## RbAuI2Br2 [#14]
HSE06 results
computed E_g^dir: 1.70 eV

## Sr3Au2Te2 [#166]
r2SCAN, from the Fermi surface results
⟨ħω_p⟩: 1.98 eV

## Na6MgCH4Cl8 [#216]
HSE06 results
computed E_gap: 6.4 eV

## AcAl2 [P63/mmc]
r2SCAN, from the optical spectrum results
intraband plasma frequency: 3.96 eV

## KAgBr2 [#166]
r2SCAN results
crystal density: 4.35 g/cm³
ΔE vs. competing phases: 33 meV/atom

## ThSb [Fm-3m]
r2SCAN results
magnetic moment: 0.0 μB per atom

## HfGeO4 [#88]
r2SCAN results
crystal density: 8.45 g/cm³
ΔE vs. competing phases: -14 meV/atom

## Tl3BiBr6 [#84]
HSE06 results
computed E_g^dir: 3.36 eV
computed band gap with SOC: 2.42 eV

## Rb2TiPdAs2 [#115]
r2SCAN+rVV10 results
cell volume per atom: 26 A^3/atom

## Ca2ZnAl3 [#166]
r2SCAN, for the best-conducting or the mean polarisation results
lowest plasmon energy ħω_p (highest-conductivity or averaged polarization): 13.03 eV

## Yb2AlGe2 [#127]
PBEsol, at 300 K with vibrations results
finite-temperature volume V at 300 K (DFT-PBEsol, vibrations included): 20.70 A^3/atom

## Hg2CdI6 [#21]
rev-vdW-DF2 results
crystal density: 5.77 g/cm³

## Sc2(HPO3)3 [#176]
r2SCAN results
formation enthalpy: -2.4 eV/atom

## delafossite CuFeO2 [#166]
r2SCAN+U results
m_e*: 1.81 m_0

## ordered Cs0.5Rb0.5Br3 [#166]
r2SCAN with independent particles and HSE06's gap, where absorption reaches 1 per μm results
remark: by direct transitions alone, 0.22 eV above the indirect gap
E(α = 1 μm⁻¹): 3.33 eV

## YCoC2 [#38]
r2SCAN+rVV10 results
magnetic moment: 0.0 μB per atom

## ThNF [#166]
r2SCAN results
cell volume per atom: 16 A^3/atom

## Ra2AcTaO6 [#12]
G0W0 from r2SCAN results
lowest direct E_g^QP (G0W0 from r2SCAN): 5.53 eV
energy difference between the lowest direct and fundamental quasiparticle gaps (G₀W₀, r²SCAN starting point): 0.11 eV

## CsAsO2 [#57]
HSE06 results
computed E_g^dir: 5.11 eV

## Pd3P2S8 [#164]
r2SCAN+rVV10 results
lattice thermal conductivity along the least conductive direction at 300 K (BTE, r2SCAN): 2.37 W/mK
relative coherence contribution to the lattice thermal conductivity at 300 K (BTE, r2SCAN): 3 %
r2SCAN+vdW average phonon linewidth-to-frequency ratio at 300 K: 0.8 %
κ_L,max/κ_L,min (r2SCAN+vdW, 300 K): 1.3
phonon mean free path at 50% cumulative lattice thermal conductivity at 300 K (BTE, r2SCAN): 36.7 nm
average lattice thermal conductivity κ_L at 300 K without isotope scattering (Boltzmann transport equation, r2SCAN): 2.85 W/mK

## Ta3Ru4Rh2B6 [#1]
r2SCAN results
cell volume per atom: 11 A^3/atom

## AgIr2S4 [Fd-3m]
r2SCAN results
crystal density: 7.94 g/cm³
ΔE vs. competing phases: 20 meV/atom
cohesion energy: 4.56 eV/atom
density of states at the Fermi energy: 0.75 per eV per atom

## CaPbF4 [I41/amd]
r2SCAN+rVV10 results
highest Γ-point phonon frequency without LO–TO splitting: 366 1/cm
dominant Raman peak position (120–400 cm⁻¹ window): 293 1/cm
absolute Raman efficiency of the dominant line in the 120–400 cm⁻¹ window: 8.8 10⁻⁹ per cm and steradian
total Raman dS/dΩ (non-LO modes, 120–400 cm⁻¹): 37.9 10⁻⁹ per cm and steradian
fraction of the full spectrum's integrated Raman intensity due to the strongest line from 120 to 400 cm⁻¹: 22 %

## NaH [#225]
r2SCAN results
crystal density: 1.44 g/cm³
ΔE vs. competing phases: -284 meV/atom
observed: density = 1.36 g/cm³ (298 K)